Calculated properties

r2SCAN predicts that Li2LaIO6 (R-3, rhombohedral) has a nearest neighbours (I–O) of 1.88 Å, a nearest neighbours (Li–O) of 1.96 Å and a nearest neighbours (La–O) of 2.43 Å. r2SCAN predicts that D022 NbPd3 (I4/mmm) has a width of hyperbolic range of 0.00 eV and a mean interband ε2 from 800 to 2500 nm of 19. r2SCAN+rVV10 shifted to the HSE06 gap predicts that Rb2KTaSe4 (I-42m, tetragonal) has an onset of direct absorption at 1 per μm of 2.89 eV, a calculated onset above band gap of 0.02 eV, an onset of direct absorption at 10 per μm of 3.24 eV, a direct absorption at 589 nm of 0.00 per μm and an efficiency of an ideal solar cell 0.5 μm thick by direct absorption of 5.8 %. r2SCAN gives SnWO4 (tin tungstate) (P2_13, cubic) a field gradient Vzz (Sn) of -21.1 ×10²¹ V/m², a field gradient's asymmetry (Sn) of 0.00, a field gradient Vzz (W) of 3.68 ×10²¹ V/m² and a field gradient's asymmetry (W) of 0.00. r2SCAN predicts that Zr2MoIr (Fm-3m, cubic) has a shear modulus of 80.5 GPa, a Young's modulus of 211 GPa, a Poisson ratio of 0.31, a density of 10.9 g/cm³, a hydrostatic bulk modulus of 187 GPa and a universal anisotropy index of 0.40. r2SCAN predicts that LaPd2Ag (R-3m, rhombohedral) has an interband ε2 (3 eV) of 11 and an interband ε2 (5 eV) of 6.0. r2SCAN + spin-orbit coupling gives VCo8 (I4/mmm, tetragonal) an orbital moments (spins along c, V) of -0.023 μB and an orbital moments (spins along a, V) of -0.020 μB. r2SCAN predicts that BaNi2Si2 (Cmcm, orthorhombic) has an interband ε2 (0.5 eV) of 21, an interband ε2 (0.75 eV) of 16, an interband ε2 (1 eV) of 14, an interband ε2 (1.25 eV) of 24, an interband ε2 (1.5 eV) of 22 and an interband ε2 (2 eV) of 14. r2SCAN+rVV10 gives C8H16Au2N8Zn (C2/m, monoclinic) a hole mass (along c) of 0.16 m_e, a hole mass (normal to the bc plane) of 9.9 m_e and a hole mass (along b) of 33 m_e. r2SCAN predicts that Nb2IrPd (P4/mmm) has a volume of 16.0 Å³/atom. r2SCAN gives NbNi9Al2 (P4/mmm, tetragonal) (remark: metallic, and in good metals electrons carry most of the heat) a bulk over shear modulus of 2.04, a longitudinal sound speed of 6.51 km/s, a transverse sound speed of 3.54 km/s, a mean sound speed of 3.95 km/s, a Debye temperature of 524 K and a minimum lattice thermal conductivity of 1.5 W/(m K). r2SCAN+U shifted to the HSE06 gap predicts that MgFeP4O12 (C2/c, monoclinic) has a refractive index at long wavelengths of 1.62, an electronic permittivity of 2.62, a refractive index at 589 nm of 1.63, a birefringence at long wavelengths of 0.030, a birefringence at 589 nm of 0.031 and a Abbe number of 72.